Simulation summary

Within PBE, a Hg substitutional on Ga (Hg_{Ga}) in Hf2GaSb3 in P-4m2 (1 in 4) (remark: doubtful: it includes the strain energy of another functional's geometry) is found to have an energy of substitution of 0.94 eV. Within MACE-MPA-0 (machine-learned potential), S substituting for N (site 1 of 2) in YSc2N3 in C2/m (1 in 15) is found to have an energy of substitution of 0.23 eV. Within LDA, Al substituting for Mo in WMoSTe3 in P3m1 (1 in 4) (remark: doubtful: it includes the strain energy of another functional's geometry) is found to have an energy of substitution of 1.85 eV. A Sn substitutional on P (Sn_{P}) in InAlPSb in R3m (1 in 7) was studied in PBE+D3, where its energy of substitution equals 0.56 eV. A Si substitutional on Al (Si_{Al}) in Ga2AlP2As in P3m1 (1 in 4) was studied in r²SCAN (remark: doubtful), where its energy of substitution equals 2.01 eV. O at a substitutional site (O_{C}) (site 1 of 2) in hexagonal graphite (C) (under +3% of biaxial strain in the (0001) plane, 1 in 48) was studied in r2SCAN+rVV10 (remark: doubtful: the cell's symmetry or starting geometry may have kept it from a lower structure), where its energy of substitution equals 2.99 eV. Within r²SCAN, a Zn substitutional on Ga (Zn_{Ga}) in ScGaAl2N4 in Pm (1 in 4) is found to have an energy of substitution of 2.72 eV. A Se substitutional on Te (Se_{Te}) in zinc-blende CdTe in F-43m (1 in 16) was studied in rev-vdW-DF2 (remark: doubtful: it includes the strain energy of another functional's geometry), where its energy of substitution equals -0.30 eV. Within PBEsol, a Cd substitutional on Al (Cd_{Al}) in CoCuAl in F-43m (1 in 8) is found to have an energy of substitution of 1.39 eV. A C substitutional on N (C_{N}) (site 1 of 2) in β-Si3N4 (1 in 16) was studied in PBEsol, where its energy of substitution equals 3.83 eV. Within WC, V substituting for Hf in HfTiS4 in Cmmm (1 in 4) (remark: doubtful: it includes the strain energy of another functional's geometry) is found to have an energy of substitution of 2.26 eV. An As substitutional on S (As_{S}) (site 4 of 6) in PdTiMoS6 in Cm (1 in 18) was studied in r2SCAN+D3(BJ)+SOC (remark: doubtful: it includes the strain energy of another functional's geometry), where its energy of substitution equals 1.23 eV. A Pt substitutional on Au (Pt_{Au}) in PdAu in R-3m (under +0.8% of biaxial strain in the (0001) plane ({111} on the underlying cubic axes), 1 in 16) was studied in PBEsol (remark: doubtful), where its energy of substitution equals 0.41 eV. An Au substitutional on Li (Au_{Li}) in Li2Sn5 in P4/mbm (1 in 8) was studied in LAK (remark: doubtful: it includes the strain energy of another functional's geometry), where its energy of substitution equals 1.06 eV. Within PBEsol, a Cl substitutional on C (Cl_{C}) in Nb5C2N3 in P-6m2 (1 in 8) is found to have an energy of substitution of -0.15 eV. Within r²SCAN, a Sn substitutional on Ge (Sn_{Ge}) in WGe2 in I4/mmm (1 in 18) is found to have an energy of substitution of 0.97 eV. An Al substitutional on Cd (Al_{Cd}) (next to 6 S) in Cd4S3Te in R-3m (1 in 16) was studied in PBEsol, where its energy of substitution equals -0.62 eV. Within PET-OMat-S+D3(BJ) (machine-learned potential), a Se substitutional on I (Se_{I}) in CsICl2 in R-3m (1 in 8) is found to have an energy of substitution of 1.60 eV. An Au substitutional on Cu (Au_{Cu}) (site 3 of 3) in eta2-AlCu in C2/m (1 in 15) was studied in AM05 (remark: doubtful: it includes the strain energy of another functional's geometry), where its energy of substitution equals -0.12 eV. Within PBE, a N substitutional on C (N_{C}) in Si2GeC in P63mc (1 in 8) is found to have an energy of substitution of 0.10 eV. Fe substituting for Ga (site 1 of 4) in InGa4AlP6 in P3m1 (1 in 12) was studied in PBEsol, where its energy of substitution equals 1.72 eV. A Si substitutional on Ga (Si_{Ga}) in a sheet of GaSe (under +2% of biaxial strain in its plane, 1 in 18) was studied in PBEsol, where its energy of substitution equals 1.64 eV. In substituting for Zn in MgZnSnGeO6 in R3 (1 in 4) was studied in PET-OMat-S (machine-learned potential), where its energy of substitution equals 0.53 eV. An Y substitutional on Ba (Y_{Ba}) in BaH2 in Pnma (1 in 8) was studied in r²SCAN, where its energy of substitution equals 0.70 eV. Bi substituting for Hg (site 2 of 5) in CdHg5Te6 in P1 (1 in 10) was studied in PET-OMat-S (machine-learned potential), where its energy of substitution equals 0.35 eV. Sb substituting for Si in YScSi2O7 in C2 (1 in 6) was studied in PBEsol, where its energy of substitution equals 6.53 eV. A B substitutional on Al (B_{Al}) (next to 9 Al and 3 Cu) in CuAl3 in C2/m (1 in 27) was studied in PET-OMAD-S (machine-learned potential), where its energy of substitution equals 1.85 eV. Within r²SCAN, a C substitutional on Ge (C_{Ge}) (next to 4 Ge) in Si5Ge4Sn in Imm2 (1 in 20) is found to have an energy of substitution of 2.18 eV. Si substituting for N (site 4 of 4) in AlBN2 in R3m (1 in 16) was studied in PBE, where its energy of substitution equals 5.60 eV. A Ta substitutional on Ir (Ta_{Ir}) in CaIrO3 in Cmcm (1 in 6) was studied in PBEsol, where its energy of substitution equals -6.76 eV. An Al substitutional on Si (Al_{Si}) in Ge3SiO8 in C2/m (1 in 4) was studied in PBEsol, where its energy of substitution equals 1.01 eV. Within LAK, Pb substituting for Nb (site 1 of 3) in HfTa2Nb3N6 in Pm (1 in 6) (remark: doubtful: it includes the strain energy of another functional's geometry) is found to have an energy of substitution of 6.11 eV.